At the r²SCAN level, Mo2Fe3As (P63/mmc) shows a highest magnetic moment on any atom of 2.65 μB, a saturation magnetization of 0.00 T, an absolute spin polarisation at the Fermi level of 0.0 % and a magnetic energy difference ΔE = E_other − EFM (lowest-energy other order) of -5 meV per magnetic atom. According to r²SCAN, Mn2VO4 (P-1) has a highest magnetic moment on any atom of 3.91 μB, a saturation magnetization of 0.46 T and a magnetic energy difference ΔE = E_other − EFM (lowest-energy other order) of -45.4 meV per magnetic atom. At the GGA-PBE level, ZrTiB4 (P6/mmm) shows an E_f of -1.02 eV atom⁻¹. According to r²SCAN, TiAs2 (P4/nmm) has an incompressibility of 117 GPa. According to r²SCAN, Hf5Ir3B (P63/mcm) has a ρ_calc of 15.82 g/cm3, an E_compound − E_competing phases of 138 meV per atom, a cohesive energy of 7.39 eV atom⁻¹ and a DOS at EF of 0.88 per eV per atom. At the r²SCAN+rVV10 level, Cs5S2Cl (I4/mcm) shows a magnetization M of 0.00 μB/atom. At the an optimally tuned hybrid (PBE-based, with a spin-orbit correction) level, NaLaS2 (R3m) shows a calculated difference between the minimum direct gap and the fundamental gap with the optimally tuned hybrid functional of 0.30 eV. At the r²SCAN+rVV10 level, Na2CuBe3P3 (R3m) shows an incompressibility of 64 GPa. According to PBE0, Engel's salt (KMgH9C2O10) has a magnetization M of 0.00 μB/atom. At the GGA-PBE level, Zr4V8N7 (Cmm2) shows an average volume per atom of 11.7 Å³ per atom. According to r²SCAN+U, Mn19O20 (I222) has an average volume per atom of 13.4 Å³ per atom. According to r²SCAN, Li5FeN3 (C2/m) has a highest magnetic moment on any atom of 2.48 μB, a saturation magnetization of 0.00 T and a magnetic energy difference ΔE = E_other − EFM (lowest-energy other order) of -190 meV per magnetic atom.